Simulation summary

Within r2SCAN meta-GGA, Ba2RhPtZn6 (Fm-3m, #225) is found to have an energy of formation of -0.45 eV/atom.

Hf3Pt12In (P4/mmm, #123) was studied in r2SCAN meta-GGA, where its mean interband ε2 from 800 to 2500 nm equals 19.

FePt5Ag2 (I4/mmm, #139) was studied in r2SCAN meta-GGA, where its energy of formation equals -0.15 eV/atom.

Within r2SCAN shifted to the HSE06 gap with spin–orbit coupling, ordered RbI0.6Br0.4 (C2/m, #12) is found to have an onset of direct absorption at 1 per μm of 4.68 eV, a computed onset above band gap of 0.10 eV, an onset of direct absorption at 10 per μm of 5.75 eV, a direct absorption at 589 nm of 0.00 per μm and an efficiency of an ideal solar cell 0.5 μm thick by direct absorption of 0.0 %.